First-principles data

GaP (R-3m), +3.6% biaxial strain in the (0001) plane
functional: r2SCAN
energy relative to the unstrained cell: 28.46 meV/atom
mean in-plane stress, positive in tension: 5.931 GPa

InB₅N₆ (P3m1, no. 156)
functional: rev-vdW-DF2
density of states within about 0.4 eV of the Fermi level: 0.139 states/eV per atom

InGaP₂ (Pmn2₁, no. 31)
functional: PBEsol0
calculated smallest direct gap: 2.407 eV
experimental value: Ga0.5In0.5P (alloy, F-43m): band gap 1.85 eV (direct)

nickel selenide (F4̄3m, no. 216), at the lattice parameters of CuSe
functional: PBEsol
elastic constant C44: 20.82 GPa
largest spin moment on one atom: 0.000 μB
Poisson's ratio (Hill average): 0.380
longitudinal speed of sound in a polycrystal: 3.884 km/s
transverse speed of sound in a polycrystal: 1.707 km/s
elastic Debye temperature: 212.0 K

SrAl2ZrO6 (R32), at 4 GPa
functional: MACE-MPA-0 (machine-learned potential)
volume: 10.3 Å³/atom

Cs₂Cd₂Cl₃Br₃ (P6̄m2, no. 187), +1% equibiaxial strain in (101̄0)
functional: PET-OMAD-S (machine-learned potential)
volume: 32.4 Å³/atom

SbNiS₃ (C2/m, no. 12), at a pressure of 1.5 GPa
functional: rVV10
volume: 19.8 Å³/atom

Zr2SSe3 (P-3m1), on the lattice of Mo2SSe3
functional: PBE
density of states within about 0.4 eV of the Fermi level: 0.733 states/eV per atom